First-principles data

Compound & System & Method & Remark & Shortest bond distance around La at the energetically preferred domain-wall site [Å] & Bader partial charge of the lanthanum atom at its most favorable site at the domain wall [e] & Shortest bond length of La in the energetically favoured domain [Å] & La Bader charge in the more stable domain [e] \\
\hline
La_Hf–V_O pair at the 180° domain wall lying in the (100) plane of the polar o-phase (Pca2₁) of Hf0.5Zr0.5O2 & cation-ordered with planes alternating along c, tetragonal motif reversed, polar layers in registry, wall area per complex 51 Å², charge state +1, constituents at (0, 0, 0) and (0.25, -0.25, -0.25) in the nonpolar reference structure, 3-fold site on the O sublattice & r²SCAN+rVV10 & the defect changes its form as the wall passes & 2.19 & 2.12 & 2.18 & 2.12 \\